Q: What does HSE06 (partly with r²SCAN force constants) + T-matrix and Boltzmann transport give for W on Al's site in wurtzite AlN [P63mc] (charge +3, no free-carrier scattering, averaged over directions) (remark: the same calculation in r2SCAN missed its lab check on dopants that give free carriers; the defect's scattering is probably a little low)?
A: The threshold defect concentration (lowering the lattice thermal conductivity at 300 K by 10%) is 1.4e+18 cm⁻³ and the threshold defect concentration (lowering the lattice thermal conductivity at 300 K by 50%) is 2.4e+19 cm⁻³.

Task: estimate the PBEsol (partly with r²SCAN force constants) + T-matrix and Boltzmann transport result for Gd(Si) in beta-carborundum (charge -1, no free-carrier scattering) (remark: the same calculation in r2SCAN missed its lab check on dopants that give free carriers; the defect's scattering is probably a little low; from a small supercell, whose images affect the defect strongly).
Answer: threshold defect concentration (lowering the lattice thermal conductivity at 300 K by 10%) 1.9e+18 cm⁻³ and threshold defect concentration (lowering the lattice thermal conductivity at 300 K by 50%) 3.7e+19 cm⁻³

Task: estimate the HSE06 (partly with r²SCAN force constants) + T-matrix and Boltzmann transport result for interstitial C in MgO [Fm-3m] (neutral, 2 unpaired electrons) (remark: the same calculation in r2SCAN missed its lab check; leaves out scattering by the defect's spin or reorientation).
Answer: threshold defect concentration (lowering the lattice thermal conductivity at 300 K by 10%) 2.5e+19 cm⁻³ and threshold defect concentration (lowering the lattice thermal conductivity at 300 K by 50%) 3.6e+20 cm⁻³

Task: estimate the HSE06 (partly with r²SCAN force constants) + T-matrix and Boltzmann transport result for Sn(In) in zinc blende indium monophosphide (charge +1, no free-carrier scattering) (remark: the same calculation in r2SCAN missed its lab check on dopants that give free carriers; the defect's scattering is probably a little low).
Answer: threshold defect concentration (lowering the lattice thermal conductivity at 300 K by 10%) 5.3e+19 cm⁻³ and threshold defect concentration (lowering the lattice thermal conductivity at 300 K by 50%) 8.3e+20 cm⁻³

Q: What does r²SCAN + T-matrix and Boltzmann transport give for O(Sb) in aluminium antimonide (AlSb) [F-43m] (charge -1, O relaxed off the site, no free-carrier scattering) (remark: this method missed its lab check on dopants that give free carriers; the defect's scattering is probably a little low)?
A: The threshold defect concentration (lowering the lattice thermal conductivity at 300 K by 10%) is 1e+18 cm⁻³ and the threshold defect concentration (lowering the lattice thermal conductivity at 300 K by 50%) is 1.3e+19 cm⁻³.

Task: estimate the PBEsol (partly with r²SCAN force constants) + T-matrix and Boltzmann transport result for Se on O's site in wurtzite ZnO [P63mc] (neutral, averaged over directions) (remark: the same calculation in r2SCAN missed its lab check).
Answer: threshold defect concentration (lowering the lattice thermal conductivity at 300 K by 10%) 1.1e+19 cm⁻³ and threshold defect concentration (lowering the lattice thermal conductivity at 300 K by 50%) 2.6e+20 cm⁻³

Q: What does r²SCAN + T-matrix and Boltzmann transport give for Be on Ga's site in β-Ga2O3 [C2/m] (tetrahedral Ga site, charge -1, no free-carrier scattering, averaged over directions) (remark: this method missed its lab check on dopants that give free carriers; the defect's scattering is probably a little low; the change in the bonds probably reaches beyond the atoms calculated)?
A: The threshold defect concentration (lowering the lattice thermal conductivity at 300 K by 10%) is 1.3e+20 cm⁻³.

Q: What does HSE06 (partly with r²SCAN force constants) + T-matrix and Boltzmann transport give for Cr(Al) in α-aluminum(III) oxide (neutral, 3 unpaired electrons, averaged over directions) (remark: the same calculation in r2SCAN missed its lab check; leaves out scattering by the defect's spin or reorientation)?
A: The threshold defect concentration (lowering the lattice thermal conductivity at 300 K by 10%) is 2.2e+20 cm⁻³.

Task: estimate the HSE06 (partly with r²SCAN force constants) + T-matrix and Boltzmann transport result for Bᵢ in alpha-germanium (charge +1, no free-carrier scattering) (remark: the same calculation in r2SCAN missed its lab check on dopants that give free carriers; from a small supercell, whose images affect the defect strongly).
Answer: threshold defect concentration (lowering the lattice thermal conductivity at 300 K by 10%) 1.5e+19 cm⁻³ and threshold defect concentration (lowering the lattice thermal conductivity at 300 K by 50%) 4.8e+20 cm⁻³

Task: estimate the HSE06 (partly with r²SCAN force constants) + T-matrix and Boltzmann transport result for Al(C) in cubic diamond (carbon) (charge +1, 2 unpaired electrons, no free-carrier scattering) (remark: the same calculation in r2SCAN missed its lab check on dopants that give free carriers; leaves out scattering by the defect's spin or reorientation; rough, as its spin state depends on the k-points).
Answer: threshold defect concentration (lowering the lattice thermal conductivity at 300 K by 10%) 1.3e+18 cm⁻³ and threshold defect concentration (lowering the lattice thermal conductivity at 300 K by 50%) 2.1e+19 cm⁻³

Task: estimate the PBEsol (partly with r²SCAN force constants) + T-matrix and Boltzmann transport result for H on N's site in β-Si3N4 [P63/m] (2c (on the threefold axis) N site, charge +2, no free-carrier scattering, averaged over directions) (remark: the same calculation in r2SCAN missed its lab check on dopants that give free carriers; the defect's scattering is probably a little low; this method makes the pure crystal's conductivity far too high; a defect's relative effect may be much too large; rough, as a distortion around the defect is nearly unstable).
Answer: threshold defect concentration (lowering the lattice thermal conductivity at 300 K by 10%) 6.7e+18 cm⁻³ and threshold defect concentration (lowering the lattice thermal conductivity at 300 K by 50%) 9.4e+19 cm⁻³

Task: estimate the HSE06 (partly with r²SCAN force constants) + T-matrix and Boltzmann transport result for Fe(B) in c-boron monoarsenide (charge +1, no free-carrier scattering) (remark: the same calculation in r2SCAN missed its lab check on dopants that give free carriers; from a small supercell, whose images affect the defect strongly).
Answer: threshold defect concentration (lowering the lattice thermal conductivity at 300 K by 10%) 4.6e+17 cm⁻³ and threshold defect concentration (lowering the lattice thermal conductivity at 300 K by 50%) 5.1e+18 cm⁻³

Task: estimate the PBEsol (partly with r²SCAN force constants) + T-matrix and Boltzmann transport result for O on N's site in BN [F-43m] (charge +1, no free-carrier scattering) (remark: the same calculation in r2SCAN missed its lab check on dopants that give free carriers; the defect's scattering is probably a little low).
Answer: threshold defect concentration (lowering the lattice thermal conductivity at 300 K by 10%) 4.3e+19 cm⁻³ and threshold defect concentration (lowering the lattice thermal conductivity at 300 K by 50%) 8.9e+20 cm⁻³

Q: What does PBEsol (partly with r²SCAN force constants) + T-matrix and Boltzmann transport give for Cuᵢ in zinc blende boron monophosphide (charge +1, no free-carrier scattering) (remark: the same calculation in r2SCAN missed its lab check on dopants that give free carriers)?
A: The threshold defect concentration (lowering the lattice thermal conductivity at 300 K by 10%) is 1.4e+18 cm⁻³ and the threshold defect concentration (lowering the lattice thermal conductivity at 300 K by 50%) is 4.3e+19 cm⁻³.

Q: What does HSE06 (partly with r²SCAN force constants) + T-matrix and Boltzmann transport give for Bi(As) in zinc blende gallium monoarsenide [F-43m] (neutral) (remark: the same calculation in r2SCAN missed its lab check)?
A: The threshold defect concentration (lowering the lattice thermal conductivity at 300 K by 10%) is 5.8e+18 cm⁻³ and the threshold defect concentration (lowering the lattice thermal conductivity at 300 K by 50%) is 1.4e+20 cm⁻³.

Q: What does PBEsol (partly with r²SCAN force constants) + T-matrix and Boltzmann transport give for interstitial H in zinc-blende AlP [F-43m] (charge +1, no free-carrier scattering) (remark: the same calculation in r2SCAN missed its lab check on dopants that give free carriers; the defect's scattering is probably a little low; rough, as an atom is too loosely held to be harmonic; rough, as it relaxed to another structure than r2SCAN's; that move may be an artifact of one k-point)?
A: The threshold defect concentration (lowering the lattice thermal conductivity at 300 K by 10%) is 3e+18 cm⁻³ and the threshold defect concentration (lowering the lattice thermal conductivity at 300 K by 50%) is 6.4e+19 cm⁻³.

Q: What does r²SCAN + T-matrix and Boltzmann transport give for La on Ge's site in zinc-blende GeSi [F-43m] (ordered model, charge -1, La relaxed off the site, like an interstitial beside a vacancy, no free-carrier scattering) (remark: this method missed its lab check on dopants that give free carriers; the real, disordered material conducts heat much less well; rough, as an atom is too loosely held to be harmonic)?
A: The threshold defect concentration (lowering the lattice thermal conductivity at 300 K by 10%) is 5.2e+17 cm⁻³ and the threshold defect concentration (lowering the lattice thermal conductivity at 300 K by 50%) is 8.8e+18 cm⁻³.

Q: What does r²SCAN + T-matrix and Boltzmann transport give for indium vacancies in bixbyite diindium trioxide (C2-symmetric In site, charge -3, no free-carrier scattering) (remark: this method missed its lab check on dopants that give free carriers; the defect's scattering is probably a little low; the change in the bonds probably reaches beyond the atoms calculated; a lower structure may have been missed; this charge state may not be the stable one)?
A: The threshold defect concentration (lowering the lattice thermal conductivity at 300 K by 10%) is 2.9e+19 cm⁻³ and the threshold defect concentration (lowering the lattice thermal conductivity at 300 K by 50%) is 4.6e+20 cm⁻³.

Task: estimate the HSE06 (partly with r²SCAN force constants) + T-matrix and Boltzmann transport result for F(P) in zinc blende gallium monophosphide (neutral, F relaxed off the site, like an interstitial beside a vacancy) (remark: the same calculation in r2SCAN missed its lab check).
Answer: threshold defect concentration (lowering the lattice thermal conductivity at 300 K by 10%) 1.4e+18 cm⁻³ and threshold defect concentration (lowering the lattice thermal conductivity at 300 K by 50%) 2.3e+19 cm⁻³

Task: estimate the PBEsol (partly with r²SCAN force constants) + T-matrix and Boltzmann transport result for N(Si) in diamond cubic elemental silicon [Fd-3m] (charge -1, N relaxed off the site, no free-carrier scattering) (remark: the same calculation in r2SCAN missed its lab check on dopants that give free carriers; from a small supercell, whose images affect the defect strongly; sensitive to a small gap between the defect's levels).
Answer: threshold defect concentration (lowering the lattice thermal conductivity at 300 K by 10%) 2.8e+18 cm⁻³ and threshold defect concentration (lowering the lattice thermal conductivity at 300 K by 50%) 5.4e+19 cm⁻³

Task: estimate the r²SCAN + T-matrix and Boltzmann transport result for As(Sn) in rutile tin(IV) oxide (charge +1, no free-carrier scattering, averaged over directions) (remark: this method missed its lab check on dopants that give free carriers; the defect's scattering is probably a little low).
Answer: threshold defect concentration (lowering the lattice thermal conductivity at 300 K by 10%) 6.3e+19 cm⁻³

Task: estimate the HSE06 (partly with r²SCAN force constants) + T-matrix and Boltzmann transport result for In on Ga's site in zinc-blende GaSb [F-43m] (neutral) (remark: the same calculation in r2SCAN missed its lab check).
Answer: threshold defect concentration (lowering the lattice thermal conductivity at 300 K by 10%) 2.1e+19 cm⁻³ and threshold defect concentration (lowering the lattice thermal conductivity at 300 K by 50%) 4.5e+20 cm⁻³

Q: What does PBEsol (partly with r²SCAN force constants) + T-matrix and Boltzmann transport give for B on In's site in zinc-blende InAs [F-43m] (neutral) (remark: the same calculation in r2SCAN missed its lab check; the host's gap nearly or wholly closes in this functional)?
A: The threshold defect concentration (lowering the lattice thermal conductivity at 300 K by 10%) is 1.3e+19 cm⁻³ and the threshold defect concentration (lowering the lattice thermal conductivity at 300 K by 50%) is 2.2e+20 cm⁻³.

Q: What does PBEsol (partly with r²SCAN force constants) + T-matrix and Boltzmann transport give for Si(N) in wurtzite gallium mononitride [P6₃mc] (charge -1, no free-carrier scattering, averaged over directions) (remark: the same calculation in r2SCAN missed its lab check on dopants that give free carriers; the defect's scattering is probably a little low; the change in the bonds probably reaches beyond the atoms calculated)?
A: The threshold defect concentration (lowering the lattice thermal conductivity at 300 K by 10%) is 7.5e+18 cm⁻³ and the threshold defect concentration (lowering the lattice thermal conductivity at 300 K by 50%) is 1.1e+20 cm⁻³.

Q: What does r²SCAN + T-matrix and Boltzmann transport give for Er(Zn) in IGZO (ZnInGaO₄) [R3m] (ordered model, charge +1, no free-carrier scattering, averaged over directions) (remark: this method missed its lab check on dopants that give free carriers; the defect's scattering is probably a little low; the real, disordered material conducts heat much less well)?
A: The threshold defect concentration (lowering the lattice thermal conductivity at 300 K by 10%) is 2e+19 cm⁻³ and the threshold defect concentration (lowering the lattice thermal conductivity at 300 K by 50%) is 5.2e+20 cm⁻³.

Task: estimate the r²SCAN + T-matrix and Boltzmann transport result for O(N) in hexagonal indium mononitride (charge +1, no free-carrier scattering, averaged over directions) (remark: this method missed its lab check on dopants that give free carriers; the defect's scattering is probably a little low).
Answer: threshold defect concentration (lowering the lattice thermal conductivity at 300 K by 10%) 5e+19 cm⁻³ and threshold defect concentration (lowering the lattice thermal conductivity at 300 K by 50%) 7.6e+20 cm⁻³